DFT results

PtPdCdIn in Pmmm by vdW-DF-cx -> N(E) within ~0.2 eV of E<sub>F</sub> 0.392 states/eV per atom
Ru2Al3 in I4/mmm, -1.5% biaxial strain in the (001) plane, other dimensions held by LDA -> N(E) within ~0.2 eV of E<sub>F</sub> 0.276 states/eV per atom
V<sub>3</sub>Si<sub>4</sub>Ge<sub>2</sub> in C2 by rSCAN -> N(E) within ~0.2 eV of E<sub>F</sub> 0.545 states/eV per atom
SrCd<sub>2</sub>InGe in I4mm by WC -> N(E) within ~0.2 eV of E<sub>F</sub> 0.227 states/eV per atom
TiNi<sub>4</sub>Cu<sub>5</sub> in P4/mmm, at the lattice parameters of TiNi<sub>4</sub>Al<sub>5</sub> by mBEEF (remark: doubtful: the cells may be in different spin or electronic states, so their differences needn't come from the stated change) -> N(E) within ~0.2 eV of E<sub>F</sub> 0.755 states/eV per atom
YCo<sub>3</sub>Ni<sub>2</sub> in P6/mmm, up-up-down spin configuration by SOGGA -> N(E) within ~0.2 eV of E<sub>F</sub> 1.726 states/eV per atom, largest local spin magnetic moment μ<sub>spin</sub> 0.340 μ_B, ΔE with respect to the parallel-spin start 90.64 meV per Co atom
Ti<sub>3</sub>TaTl<sub>2</sub>C<sub>2</sub> in P3m1 by PBEsol -> N(E) within ~0.2 eV of E<sub>F</sub> 0.374 states/eV per atom, arithmetic mean of the Voigt and Reuss shear moduli 91.40 GPa, VRH-averaged elastic modulus E 226.7 GPa, single-crystal elastic constant C11 272.4 GPa, single-crystal elastic constant C12 66.36 GPa, single-crystal elastic constant C13 95.59 GPa
YAgCuPb in F-43m by r2SCAN -> N(E) within ~0.2 eV of E<sub>F</sub> 0.325 states/eV per atom, mean carrier speed at the Fermi energy 8.847 10⁵ m/s
ordered InAs<sub>0.2</sub>Sb<sub>0.8</sub> in R3m, (0001) biaxial strain, ε = +1.5% by PBEsol -> N(E) within ~0.2 eV of E<sub>F</sub> 0.060 states/eV per atom, strain energy 4.113 meV/atom, half-trace of the in-plane stress tensor (compression negative) 1.292 GPa
Ti<sub>2</sub>VSi<sub>2</sub> in P4/mbm, at the lattice parameters of Hf<sub>2</sub>VSi<sub>2</sub> by SCAN+rVV10 -> N(E) within ~0.2 eV of E<sub>F</sub> 0.553 states/eV per atom
CrFe<sub>2</sub>Ni<sub>5</sub> in I4/mmm, (001) biaxial strain, ε = -3% by r2SCAN (remark: doubtful: it relaxed to a cell whose proportions differ from the given one's by over 8%) -> N(E) within ~0.2 eV of E<sub>F</sub> 0.876 states/eV per atom, electron spin polarization in an energy window around E<sub>F</sub> -11.58 %, largest local spin magnetic moment μ<sub>spin</sub> 3.029 μ_B, strain energy 8.541 meV/atom, half-trace of the in-plane stress tensor (compression negative) -2.276 GPa
Cs<sub>2</sub>KCoF<sub>6</sub> in Fm-3m by LDA -> N(E) within ~0.2 eV of E<sub>F</sub> 0.827 states/eV per atom, electron spin polarization in an energy window around E<sub>F</sub> -99.92 %, largest local spin magnetic moment μ<sub>spin</sub> 3.083 μ_B